{"compound": "orthorhombic LaTiO3", "system": "Sn-on-Ti substitution, on 1 of 8 sublattice sites", "method": "vdW-DF-C09", "remark": "doubtful: the cells may be in different spin or electronic states, so their differences needn't come from the stated change", "density of states within about 0.4 eV of the Fermi level [states/eV per atom]": 0.517}
{"compound": "CuAl2-type Fe2B", "system": "Ga-on-Fe substitution, on 1 of 16 sublattice sites", "method": "r2SCAN+rVV10", "density of states within about 0.4 eV of the Fermi level [states/eV per atom]": 0.462, "spin polarisation near the Fermi level [%]": -44.60, "net spin moment of the cell [μB]": 33.64, "largest spin moment on one atom [μB]": 2.547}
{"compound": "Fe2Co3Ge", "space_group": "P-3m1", "system": "neutral Co monovacancy (next to 5 Fe and 3 Ge), supercell size: 36 atoms", "method": "GGA-PBEsol", "remark": "doubtful", "density of states within about 0.4 eV of the Fermi level [states/eV per atom]": 0.848, "spin polarisation near the Fermi level [%]": -50.62}
{"compound": "Y6Li2Cu10Sn3Ge9", "space_group": "P1", "system": "closely spaced impurity pair", "method": "HSE", "density of states within about 0.4 eV of the Fermi level [states/eV per atom]": 0.262}
{"compound": "A15 Mo3Pt", "space_group": "Pm-3n", "system": "Co-on-Pt substitution, on 1 of 8 sublattice sites", "method": "HSE", "density of states within about 0.4 eV of the Fermi level [states/eV per atom]": 0.743, "spin polarisation near the Fermi level [%]": -2.85, "net spin moment of the cell [μB]": 3.634, "largest spin moment on one atom [μB]": 2.333}
{"compound": "Mg2ZrPt3", "space_group": "P-3m1", "method": "GGA-PBEsol", "density of states within about 0.4 eV of the Fermi level [states/eV per atom]": 0.490}
{"compound": "Y2Sc2O", "space_group": "P4/mmm", "method": "HSE", "density of states within about 0.4 eV of the Fermi level [states/eV per atom]": 0.747}
{"compound": "Ti6NiAl2", "space_group": "P-62m", "system": "neutral Ti monovacancy (14-fold site), supercell size: 27 atoms", "method": "HSE", "density of states within about 0.4 eV of the Fermi level [states/eV per atom]": 0.712}
{"compound": "YNiO3", "space_group": "R-3c", "system": "neutral Ni antisite on the Y site, supercell size: 40 atoms", "method": "GGA-PBEsol", "density of states within about 0.4 eV of the Fermi level [states/eV per atom]": 0.424, "largest spin moment on one atom [μB]": 1.395}
{"compound": "Pd6SnBi2", "space_group": "Cm", "system": "As-on-Sn substitution, on 1 of 4 sublattice sites", "method": "r²SCAN", "density of states within about 0.4 eV of the Fermi level [states/eV per atom]": 0.357}
{"compound": "Sc2Hf3N4", "space_group": "P-3m1", "system": "Pb substituting for Hf (3-fold site), 1 in 12", "method": "HSE", "density of states within about 0.4 eV of the Fermi level [states/eV per atom]": 0.202}
{"compound": "HfNbMo2N4", "space_group": "P3m1", "system": "neutral Nb monovacancy, supercell size: 32 atoms", "method": "r²SCAN", "density of states within about 0.4 eV of the Fermi level [states/eV per atom]": 0.459}